Simulation summary

low-density a-InGaZnO4 (ρ = 4.75 g/cm³), Zn atom (bonded to 4 O at 1.95 to 2.04 Å), pristine, quenched model 2
functional: HSE06 on r2SCAN geometries
remark: such values missed their lab check; a learned potential made the glass
nuclear quadrupole coupling constant C_Q of ⁶⁷Zn: -19.9 MHz